Calculated properties

According to r2SCAN, Co5Ni5Pt2 (C2/m, #12) has a platinum site moment of 0.36 μB.
According to r2SCAN, TlCuCr4Se8 (F-43m, #216) has a copper site moment of -0.09 μB and a chromium site moment of 2.94 μB.
At the r2SCAN level, Na4BaCu3F12 (Im-3, #204) shows a copper site moment of 0.76 μB and a fluorine site moment of 0.06 μB.
At the r2SCAN level, Ni9CuAl2 (P4/mmm, #123) shows a copper site moment of 0.07 μB and an aluminum site moment of -0.03 μB.
According to r2SCAN, Ti3CrB4 (Pm, #6) has a chromium site moment of 0.75 μB.
According to r2SCAN, La2Ni3RhSn4 (P-4m2, #115) has a rhodium site moment of 0.29 μB.
At the r2SCAN level, tau-boride Ti2Co21B6 shows a titanium site moment of -0.41 μB and a boron site moment of -0.09 μB.
According to r2SCAN+U, Ba2PbPuO6 (Fm-3m, #225) has a plutonium site moment of 3.50 μB.
At the r2SCAN+rVV10 level, BaPaAs2 (R-3m, #166) shows a protactinium site moment of 0.75 μB and an arsenic site moment of -0.03 μB.
According to r2SCAN, Ca2Ag2F7 (C2/m) has a silver site moment of 0.29 μB.
At the r2SCAN level, Fe8Co2Rh (C2/m) shows a cobalt site moment of 1.99 μB and a rhodium site moment of 0.93 μB.
At the r2SCAN level, LaMg2Ni9 (R-3m, #166) shows a lanthanum site moment of -0.06 μB.
According to r2SCAN, FeCo14Ga (Cmmm, #65) has an iron site moment of 2.97 μB and a gallium site moment of -0.04 μB.
At the r2SCAN level, GdTiGe (I4/mmm, #139) shows a gadolinium site moment of 7.31 μB, a titanium site moment of 0.97 μB and a germanium site moment of -0.13 μB.
At the r2SCAN level, YNi3Pt2 (P6/mmm) shows an yttrium site moment of -0.05 μB, a nickel site moment of 0.65 μB and a platinum site moment of 0.15 μB.
At the r2SCAN level, Y3Np2O10 (C2/m, #12) shows a neptunium site moment of 1.49 μB.
At the r2SCAN+U+rVV10 level, K5CrCl8 (Cmmm, #65) shows a chromium site moment of 2.76 μB.
At the r2SCAN+U+rVV10 level, TlSrTiCl6 (Cc, #9) shows a titanium site moment of 0.83 μB.
According to r2SCAN+rVV10, Rb2AgNp3S8 (P1, #1) has a silver site moment of -0.06 μB.
According to r2SCAN+U, K3Co2PaO6 (C2/m, #12) has a cobalt site moment of 2.64 μB.
According to r2SCAN, Sc5Sn (Cmmm, #65) has a tin site moment of -0.06 μB.
At the r2SCAN+U level, Cu3TiF8 (C222) shows a titanium site moment of -0.07 μB.
According to r2SCAN, K2YbNb6Cl18 (R-3, #148) has an ytterbium site moment of 0.29 μB.
According to r2SCAN+rVV10, Cs4PtH6 (Im-3m, #229) has a cesium site moment of 0.03 μB and a platinum site moment of 0.03 μB.